1. germanium (space group Fd-3m) substitutionally doped with carbon to 6.8×10²⁰ atoms/cm³ (1.56 atomic percent), periodic dopants in the neutral charge state, undoped r2SCAN lattice vectors, spin-orbit effects omitted, bottom of the conduction band taken at L: TASK on r2SCAN geometries (remark: not checked against measurements) energy of the conduction valley at Γ relative to the band edge (undoped host) -0.077 eV, energy of the conduction valley at 0.81 of the way from Γ to X relative to the band edge (undoped host) 0.439 eV, change on doping in the energy of the conduction valley at 0.81 of the way from Γ to X relative to the band edge -0.007 eV